| formula | case | functional | density of states within about 0.4 eV of the Fermi level [states/eV per atom] |
|---|---|---|---|
| orthorhombic MnAl₆ | aluminum-site nickel (Ni(Al)) (site 1 of 3), 1-in-24 replacement | GGA-PBEsol | 0.477 |